Q: What does r2SCAN give for monoclinic Pt8Rh2Zr (C2/m, No. 12)?
A: The calculated band gap is 0.0 eV.

Task: estimate the r²SCAN+U result for tetragonal URb3F8 (I4/mmm, No. 139).
Answer: electrons per atom (filled shells, F 2p) 5.6 and band centre from the valence band top (filled shells, F 2p) -3.26 eV

Q: What does r²SCAN+U give for monoclinic CeCoP2O8 (C2/m, No. 12)?
A: The calculated least direct gap is 0.72 eV.

Task: estimate the r2SCAN result for monoclinic Zn7Mg4 (C2/m, No. 12).
Answer: states at the Fermi level per eV per atom of its element (Zn 3d) 0.005